Within r²SCAN+rVV10, SrPb3GeSe5 [R3m, no. 160] is found to have a calculated E_gap of 0.8 eV.
Within r2SCAN, SrTl2Sn [P4/mmm] is found to have a hyperbolic bandwidth of 0.00 eV, a chroma C* of 1, a color coordinate L* of 90, a redness (a*) of -1, a CIELAB b* of 1 and a smallest principal value of ħω_p of 6.56 eV.
Within r2SCAN, In4TaMoS4 [P-6m2, no. 187] is found to have a solar absorption efficiency of a flat surface of 34 %, a plasmonic figure of merit −ε′/ε″ at 633 nm of 0.77, a R at 633 nm of 64 % and a T_vis (daylight, 10 nm thick film) of 45 %.
D019 Ti3In [P63/mmc, no. 194] was studied in isotropic Eliashberg theory in PBEsol, where its superconducting Tc within the isotropic approximation to Eliashberg theory equals 0.0 K.